Simulation summary

compound & space group & case & functional & result \\
\hline
AgCuHgSiS$_{4}$ & I-4 & (100)-oriented surface, 8.3 Å thick & r2SCAN+D3(BJ)-ATM & VBM depth below vacuum 5.79 eV \\
Ga$_{2}$Se$_{2}$Te & I4$_{1}$md & sulfur-for-selenium substitution, substituted fraction x = 1/12 & DFT-PBEsol & ΔE$_{sub}$ -0.24 eV \\
VSnS$_{2}$Se$_{2}$ & Pm & - & rVV10 & DOS within ~0.4 eV of E$_{F}$ 0.545 states/eV per atom; spin polarization near the Fermi level 41.59 %; maximum site-projected spin moment 0.845 Bohr magnetons \\
HfZrS3Se & C2/m & sheet, 5 layers & r2SCAN+rVV10 & VBM depth below vacuum 6.38 eV \\
Ti$_{5}$VC$_{3}$ & Cmmm & neutral titanium vacancy (site 3 of 4), 36-atom host supercell, chemical potentials taken from the elemental phases & r2SCAN+D3(BJ)-ATM & ΔE$_{f}$ 5.05 eV \\
Ga2V2O7 & C2/m & (010) surface, 12.8 Å film & r2SCAN+rVV10 & net magnetic moment μ 0.18 μ_B/atom \\
TaWSi$_{4}$ & C2/m & neutral boron interstitial defect, cell size N$_{atoms}$ = 36 & DFT-r2SCAN & DOS within ~0.4 eV of E$_{F}$ 0.194 states/eV per atom \\
NaMnCl$_{3}$ & R-3 & - & DFT (LDA) & theoretical largest energy gap near the Fermi level 1.821 eV; theoretical E$_{LUMO}$ − E$_{HOMO}$ 1.821 eV \\